CC(C)O adsorbed on Mo(111); rev-vdW-DF2; Bader net charge Q$_{ads}$: -2.41 e; ΔΦ (after minus before adsorption) at one adsorbate per 1.2 nm²: 0.14 eV; highest harmonic wavenumber of the adsorbate: 1292 1/cm
baddeleyite-type hafnium dioxide, (Nb$_\text{Hf}$–v$_\text{Hf}$) defect complex, most stable configuration on the diffusion path; GGA-PBEsol (remark: a rival form or path lies close; not checked against measurements); charge-state -3 relaxation volume, Fermi level pinned to the valence band edge: 7.1 Å3; relaxation volume (charge state -3, electron reservoir at the CBM): 2.6 Å3
amorphous mixed oxide of indium, gallium and zinc in the atomic proportions 1:1:4, In atom (bonded to 5 O; 2.74 Å from the defect) at interstitial H (charge -1; as a hydroxyl; nearest metals Zn at 2.4 Å, Zn at 2.6 Å, Zn at 2.6 Å, Ga at 2.7 Å and In at 2.7 Å); r²SCAN (remark: not checked against measurements; a learned potential made the glass; the structure isn't a minimum in HSE06; it may ionize in a larger cell; metals trap two of the electrons, and in HSE06 such forms are almost never as stable as charge +1; without the cell's charged background, about 0.2 eV higher per unit of positive charge; with the core hole its sign may differ); initial-state In 1s core-level shift (CLS) from the mean In binding energy in the defect-free film: 0.03 eV; In 1s binding energy shift in the initial-state approximation, relative to the same atom without the defect: -0.02 eV
H interstitial defect in a low-density amorphous InGaZnO$_4$ network (4.75 g cm⁻³), site mean; HSE (remark: a learned potential made the glass; not checked against measurements; in r2SCAN it would probably ionise first at some sites; a larger cell would probably lower r2SCAN's barrier at some sites); min. single-hop energy barrier for hydroxyl formation from H bound to metal, charge state -1: 1.22 eV
arsenic(III) selenide [C2/m, #12], H$_\text{Se}$, at the 4i position with 3 As nearest neighbours at 2.64 Å on average; DD-RSH-CAM; shortest H–As bond length, q = +1: 1.54 Å; H displacement from the ideal lattice site, charge state +1: 1.02 Å; shortest H–As bond length, q = -1: 1.54 Å; H displacement from the ideal lattice site, charge state -1: 1.10 Å
hydroxylated m-ZrO$_2$(-111) with 4.5 × 10¹⁴ bridging OH/cm², reaction O-H* + MoO2Cl2 → O-MoO2Cl* + HCl at a full inhibitor layer of butylphosphonic acid (bound by BuPO3H2 + OH* → PC4H10O3* + H2O; 4.5 per nm²), less one molecule per cell,, 1.33 nm² supercell, gas pressure 10 Pa; transition-state theory on r²SCAN+rVV10 (remark: not checked against measurements; from a constrained structure, not a true saddle; the reference layer relaxed to a lower form; with estimated vibrations); log10(net TOF / s⁻¹) at 250 °C, without competing reactions: -4.0; log10(net TOF / s⁻¹) at 400 °C, without competing reactions: -3.5; log10(net TOF / s⁻¹) at 550 °C, without competing reactions: -3.1
clean Ge-terminated Si(001)-(2×1), reaction In (adatom) + Ge (top layer) → In (top layer) + Ge (adatom) (incorporation of an adatom), 2.36 nm² surface cell; r²SCAN+rVV10 (remark: not checked against measurements); ΔE of incorporation (negative = energetically favorable): 0.66 eV
gas-phase reaction BCl2(NEt2) → BCl2(NHEt) + C2H4; r²SCAN-D4//PBE0-D3(BJ) (remark: not checked against measurements); reaction enthalpy at 298 K: 81.7 kJ/mol
4H-SiC(0001), with one H on each top Si atom, reaction Si-H* + HfCl4 → Si-HfCl3* + HCl (ligand exchange on a hydrogen-ended surface), 0.98 nm² cell; r²SCAN+rVV10 (remark: on the hexagonally stacked one of this polytype's two terraces); change in activation energy on including ZPE, with the adsorbed state as the initial state: -0.05 eV; zero-point vibrational contribution to the energy of the activated complex, relative to the separated reactants: -0.04 eV; zero-point correction to E$_{ads}$ before reaction: 0.01 eV; zero-point vibrational contribution to the energy of reaction, from isolated reactants to isolated products: -0.07 eV
Si(100)-(2×1), with one NH2 and one H on each dimer, and every NH2 on the same side of the row, O atom (in CO; bonded to C; accepting an H bond from N) of reacted CO (turned into CH2NO (with NH2 from the slab, on Si)), coverage 0.85 per nm²; HSE06 ΔSCF on r²SCAN+rVV10 geometries (remark: other products may be lower; less sure, as electrons probably drifted into a level that the hole pulls down); O 1s XPS binding energy referred to the vacuum level of the surface before adsorption and calibrated to a single measured peak: 534.92 eV
reaction AlH3(N(CH3)3)* → AlH2(N(CH3)3)* + H* on Al/Ni-terminated NiAl(110) precovered with 1.2 acac per nm², 1.64 nm² cell, acac: acetylacetonate; harmonic transition-state theory on rev-vdW-DF2 (remark: this method missed its lab check on clean surfaces' barriers; may be too fast, as any rise to the separated fragments isn't counted); log10(k$_1$/s⁻¹), forward step, T = 200 °C: 12.4; log10(k$_1$/s⁻¹), forward step, T = 300 °C: 12.6; log10(k$_1$/s⁻¹), forward step, T = 400 °C: 12.6; common logarithm of the reaction probability per surface collision from the gas phase at 300 °C, layer blocking not included: 0.0
interstitial H in amorphous In-Ga-Zn oxide (In:Ga:Zn = 2:1:3), mean over O sites bonded to 1 Ga + 2 Zn; r²SCAN (remark: a learned potential made the glass; not checked against measurements); ΔE relative to the O-site average, q = +1: -0.08 eV
germanium [Fd-3m, #227], interstitial chlorine atom at a 90° Shockley partial dislocation, Burgers vector 1/6⟨112⟩, line along ⟨110⟩, glide plane (111), core structure: glide set, with the double-period reconstruction, one defect per 16.1 Å of line; r²SCAN (remark: this method missed its lab check in Si); dislocation binding energy with the Fermi level at the middle of the band gap, positive if attractive, defect charge +1 in the bulk and -1 at the dislocation core: 1.60 eV; E$_b$ to the dislocation (q = +1, E$_b$ > 0 attractive): 1.61 eV
gas-phase dissociative electron attachment e⁻ + InF3(NHMe2) → InF2(NHMe2)⁻ + F; PBE0-D3(BJ)//ωB97X-D3(BJ) (remark: not checked against measurements); thermochemical reaction threshold ΔE(0 K): 2.31 eV
t-Hf$_{0.5}$Zr$_{0.5}$O$_2$:Al (P42/nmc) with 6.25% Al on the cation sublattice and 1.56% charge-compensating V_O on the O sublattice, in-plane cell vectors of the polar phase's (111) plane scaled by +3% biaxial strain, own orientation of lowest energy, one special quasi-random Hf$_{15}$Zr$_{15}$Al$_2$O$_{63}$ cell; r²SCAN+rVV10 (remark: not checked against measurements; the tetragonal cell is distorted, and is tetragonal only on average); min(a$_{pc}$, b$_{pc}$, c$_{pc}$): 5.089 Å; pseudocubic lattice parameter b$_{pc}$, with a$_{pc}$ ≤ b$_{pc}$ ≤ c$_{pc}$: 5.100 Å; longest pseudocubic lattice parameter: 5.235 Å
the gas-phase abstraction Ir(EtCp)(chd) + H → Ir(cyclo[C(CHCH3)CHCHCHCH])(chd) + H2, chd: 1,3-cyclohexadiene; ωB97M-V//ωB97X-D3(BJ) (remark: this method missed its lab check on transition metals' reaction enthalpies); enthalpy of reaction at 298 K: -52.3 kJ/mol; Gibbs free energy of reaction at 100 °C and 1 bar: -63.2 kJ/mol; Gibbs free energy of reaction at 200 °C and 1 bar: -66.1 kJ/mol; Gibbs free energy of reaction at 300 °C and 1 bar: -69.1 kJ/mol; Gibbs free energy of reaction at 400 °C and 1 bar: -72.2 kJ/mol
surface reaction CH$_3$CH$_2$C(C)O* + O* ⟶ CH$_3$CHC(C)O* + OH* on the Ru(10-15) slab; r²SCAN+rVV10//rev-vdW-DF2 (remark: not checked against measurements); reaction energy with each species adsorbed separately: 0.04 eV
zinc-blende GaAs [F-43m], Ta on Ga's site, neutral, 2 unpaired electrons, 1e20 defects/cm³; r²SCAN + T-matrix and Boltzmann transport (remark: this method missed its lab check; leaves out scattering by the defect's spin or reorientation); phonon thermal conductivity degradation (T = 300 K): 39 %; increase in thermal resistivity at room temperature: 15 m K/kW
alpha-Al2O3 [R-3c], N on O's site next to a vacancy of Al, charge -1, spin 1/2, about C1 symmetry, nucleus: Al with 6 O at 1.84 to 1.96 Å, 2.72 Å from the atom with the most spin; r²SCAN on HSE06 geometries (remark: the isotropic part lacks core polarization); isotropic component of the aluminum-27 hyperfine interaction: 34.4 MHz; ²⁷Al dipolar hyperfine coupling b (A$_∥$ = a$_{iso}$ + 2b): 2.57 MHz
α-cristobalite SiO2(101) with 4.9 F per nm², ligand transfer F* + Zn(CH3)2 → CH3* + ZnF(CH3), which hands CH3 to a top Si atom (originally bonded to 3 O and 1 F), 1.63 nm² cell; r²SCAN+rVV10; r(C-Si) at the TS, bond formed: 2.05 Å; r(Zn-F) at the TS, bond formed: 2.24 Å; zinc-carbon distance in the transition-state geometry, for the bond that breaks: 2.19 Å; fluorine-silicon distance in the transition-state geometry, for the bond that breaks: 1.69 Å; ν$_{imag}$ of the transition state (lower bound): 63 1/cm
wurtzite gallium mononitride, (Sc$_\text{Ga}$–v$_\text{N}$) defect complex, spin magnetic moments of 0 and 1 μB in charge states +3 and +2, respectively, metastable in charge state +3; r²SCAN (remark: the pair isn't bound at some charges; one charge would lose its carrier to a band; such values missed their lab check); full width at half maximum of the emission band at 0 K for electron capture at charge +3: 0.37 eV
non-crystalline Si$_2$N$_2$O, one Kr atom, most stable location in one simulation box, center-to-nearest-atom distance in undisturbed glass: 2.68 Å, shortest contact: Kr···N 2.81 Å; PBE0-D3(BJ) on r²SCAN+rVV10 geometries (remark: not checked against measurements; a learned potential made the glass; bonds of the glass change; counted from a lower form of the glass); dissolution energy (referenced to the free gas, negative if favorable): 0.52 eV
the reaction NH3* → NH2* + H* on Rh(111) precovered with 7.9 NH per nm², 1.01 nm² cell; rev-vdW-DF2 (remark: this method missed its lab check on clean surfaces' barriers; the layer rearranges into a higher form than its reference, and a lower one may exist); activation energy (E$_a$) relative to the adsorbed reactant state: 1.23 eV; reverse activation energy relative to the separately adsorbed products: 0.45 eV; E$_a$,app (from the gas-phase reactant): 0.91 eV
reaction Ti(N(CH3)2)3Cp(g) + Al(C2H5)3(g) → TiAl(s) + 7 C2H4(g) + 3 HCN(g) + 7/2 H2(g); ωB97M-V with measured sublimation enthalpies and rev-vdW-DF2's formation energy of the solid (remark: this method missed its lab check); ΔH$_{rxn}$(298 K): 9.26 eV